Simulation summary

When tetragonal Nb2ZrTiN4 (P4mm) is calculated with r²SCAN, the density is 7.311 g/cm³, the mean distance to the nearest neighbour is 2.168 Å, the lattice constant a is 3.126 Å, the lattice constant c is 8.853 Å and the mean distance from the Nb site to its 6 nearest neighbours is 2.220 Å.

We ran r²SCAN on CsCl-type CoAl and found that its volume is 11.2 Å³/atom.